compound, case, functional, remark, result
third transition state for Si–N bond breaking in silicon nitride wet etching by aqueous H2F3⁻ (cluster model Si(NHSiH3)F2-NHSiH3), "3 further explicit waters, etchant at 1 mol/L, associative path; at this point: Si-F forms and H transfer", B3LYP-D4/C-PCM, -, internuclear distance of the scissile Si–N bond to the leaving group 1.731 Å; magnitude of the imaginary vibrational frequency 81 1/cm; bond-forming Si–F distance 2.553 Å; entering group–reaction centre–leaving group angle 177 °
the first intermediate in the aqueous cleavage of the Si-N bond of SiF3-NHSiH3 (a cluster model of silicon nitride) by H3PO4, "2 further explicit waters, etchant at 1 mol/L, associative path; at this point: adduct", B3LYP-D4/C-PCM, -, internuclear distance of the scissile Si–N bond to the leaving group 1.703 Å; length of the new Si-O bond 1.846 Å; angle between the newly formed bond and the leaving-group bond 88 °
second TS of Si-N bond breaking in the Si₃N₄ model cluster Si(NHSiH3)(OH)2-NHSiH3 by HF together with H3O⁺ in aqueous solution, "3 further explicit waters, etchant at 1 mol/L, its parts already together, associative path; at this point: H transfer", B3LYP-D4/C-PCM, -, internuclear distance of the scissile Si–N bond to the leaving group 1.969 Å; magnitude of the imaginary vibrational frequency 889 1/cm
gas-phase proton-transfer reaction Si(NH2)3(OCH3) + NH3 → Si(NH2)4 + CH3OH, -, ωB97X-D3(BJ), -, Si-N bond length in the first product (bond formed by the reaction) 1.72 Å; Mayer's bond order for the new silicon-nitrogen bond in the first-listed product 1.18; net atomic charge of Si in the first product by Hirshfeld partitioning 0.46 e; newly formed H–O bond distance in product 2 0.96 Å; second-product Mayer bond order for the newly created H–O bond 0.98
fourth transition state in the aqueous cleavage of the Si-N bond of SiF3-N(SiH3)2 (a cluster model of silicon nitride) by acetic acid, "3 further explicit waters, etchant at 1 mol/L, associative path; at this point: Si-O forms and 3 H transfers", B3LYP-D4/C-PCM, -, internuclear distance of the scissile Si–N bond to the leaving group 1.967 Å; magnitude of the imaginary vibrational frequency 356 1/cm; bond-forming Si–O distance 2.118 Å; entering group–reaction centre–leaving group angle 84 °
second transition structure in the reaction where HF cleaves the Si–N bond of Si(OH)3–NHSiH3 (a molecular model of silicon nitride) in water, "4 further explicit waters, etchant at 1 mol/L, associative path; at this point: Si-N breaks", B3LYP-D4/C-PCM, -, internuclear distance of the scissile Si–N bond to the leaving group 2.694 Å; magnitude of the imaginary vibrational frequency 77 1/cm
the first transition state in the aqueous cleavage of the Si-N bond of SiF3-NHSi(NH2)3 (a cluster model of silicon nitride) by water, "3 further explicit waters, in pure water, associative path; at this point: Si-O forms", B3LYP-D4/C-PCM, the vibrations don't confirm a saddle, internuclear distance of the scissile Si–N bond to the leaving group 1.660 Å; magnitude of the imaginary vibrational frequency 28 1/cm; bond-forming Si–O distance 3.240 Å; entering group–reaction centre–leaving group angle 65 °
fifth transition state in the aqueous cleavage of the Si-N bond of Si(NH2)2F-NHSiH3 (a cluster model of silicon nitride) by HF2⁻, "6 further explicit waters, etchant at 1 mol/L, associative path; at this point: Si-N breaks", B3LYP-D4/C-PCM, -, internuclear distance of the scissile Si–N bond to the leaving group 2.691 Å; magnitude of the imaginary vibrational frequency 114 1/cm
the intermediate in the aqueous cleavage of the Si-N bond of Si(NH2)3-NH2 (a cluster model of silicon nitride) by HF, "6 further explicit waters, etchant at 1 mol/L, associative path; at this point: adduct", B3LYP-D4/C-PCM, -, internuclear distance of the scissile Si–N bond to the leaving group 2.002 Å; length of the new Si-F bond 1.721 Å; angle between the newly formed bond and the leaving-group bond 180 °
seventh intermediate in the aqueous cleavage of the Si-N bond of Si(NH2)3-N(SiH3)2 (a cluster model of silicon nitride) by HF with H3PO4, "3 further explicit waters, etchant at 1 mol/L, its parts already together, associative path; at this point: adduct", B3LYP-D4/C-PCM, -, internuclear distance of the scissile Si–N bond to the leaving group 1.739 Å; length of the new Si-O bond 1.630 Å; angle between the newly formed bond and the leaving-group bond 120 °
the first intermediate in the aqueous cleavage of the Si-N bond of Si(NH2)2(OH)-NHSiH3 (a cluster model of silicon nitride) by OH⁻, "4 further explicit waters, etchant at 1 mol/L, associative path; at this point: adduct", B3LYP-D4/C-PCM, -, internuclear distance of the scissile Si–N bond to the leaving group 1.763 Å
the second intermediate in the aqueous cleavage of the Si-N bond of SiF3-NHSiH3 (a cluster model of silicon nitride) by HF2⁻, "6 further explicit waters, etchant at 1 mol/L, associative path; at this point: adduct", B3LYP-D4/C-PCM, -, internuclear distance of the scissile Si–N bond to the leaving group 1.742 Å; length of the new Si-O bond 1.669 Å; angle between the newly formed bond and the leaving-group bond 124 °